DFT results

When GeTcO$_{4}$ in Pmn2$_{1}$, no. 31 is calculated with HSE06, the net magnetic moment μ is 0.00 μB per atom.
When Cs$_{7}$(CN)Br$_{6}$ in R3, no. 146 is calculated with HSE06, the HSE06 differential Raman cross section per unit volume of the most intense peak above 50 cm⁻¹ is 14.6 10⁻⁹ per cm and steradian, the HSE06-calculated total Raman efficiency S$_{tot}$ for shifts above 50 cm⁻¹ without LO lines is 68.8 10⁻⁹ per cm and steradian, the area of the dominant Raman line normalised to that of the whole spectrum, from the HSE06 hybrid functional is 21 % and the ω$_{max}$(Γ) in HSE06 without LO-TO splitting is 2170 cm^-1.
We ran r2SCAN on the (001) surface of V$_{2}$NiPtSi$_{2}$ in Pmn2$_{1}$, no. 31 and found that its surface energy is 2.36 J m-2.
When RuOs$_{2}$O$_{6}$ in Pnnm, no. 58 is calculated with r2SCAN, the bulk elastic modulus is 283 GPa.
We ran HSE06 on IrO$_{3}$ in Fd$\bar{3}$m, no. 227 and found that its computed electronic band gap is 0.00 eV.
When Ge2ReO6 in P-31m is calculated with r2SCAN, the elastic shear modulus is 143 GPa and the Young modulus is 362 GPa.
We ran r2SCAN on the (001) surface of Sn$_{2}$TcO$_{6}$ in Pbcn, no. 60 and found that its surface energy is 1.62 J m-2.
We ran r2SCAN on Cr$_{3}$Fe$_{3}$Si$_{2}$P in P$\bar{6}$2m, no. 189 and found that its formation energy per atom is -0.26 eV atom⁻¹.